crystal  case  theory  remark  result
substitutional gallium (Ga_Hf) near the interface in an amorphous HfO2-on-In3GaZn2O8 stack, both layers amorphous  within a-HfO2, 1.9 Å beyond interface 1, first shell of 8 O  HISS  one site in one model; shallow levels aren't counted; includes a wider rearrangement of the stack  stable charge with the Fermi level at the VBM of amorphous In3GaZn2O8 1 e; stable charge with the Fermi level at the CBM of amorphous In3GaZn2O8 -1 e
near-interface O vacancy with added NH, for a-Al2O3 on a-In3GaZn2O8  in the amorphous In3GaZn2O8, 0.4 Å away from interface 1  r2SCAN meta-GGA  one site in one model; shallow levels aren't counted; the passivant doesn't stay bonded at the defect; includes a wider rearrangement of the stack; a more oxidized form may be more stable  stable charge with the Fermi level at the VBM of amorphous In3GaZn2O8 6 e